DFT results

Q: What does transition-state theory on optB88-vdW//r²SCAN+rVV10 (no better than guessing on published processes) give for the initial uptake of MoCl5 after the inhibitor aniline (100 Pa; a full layer wherever it stays) on clean cobalt (0001) versus OH-terminated amorphous SiO2 (4.1 OH/nm²) (gas-phase precursor at a pressure of 10 Pa) (remark: r2SCAN+rVV10 missed its lab check on sticking probabilities; first steps on ideal surfaces, not a film's selectivity; one patch of a glass that a learned potential made; the slab has a lower form; this approach missed its lab check on selectivity; uptake on Co(0001) may be too high; uptake on SiO2 may be too low)?
A: The log10[uptake rate on Co(0001) / uptake rate on SiO2] at 250 °C is 0.0, the log10[uptake rate on Co(0001) / uptake rate on SiO2] at 400 °C is 0.4 and the log10[uptake rate on Co(0001) / uptake rate on SiO2] at 550 °C is 1.0.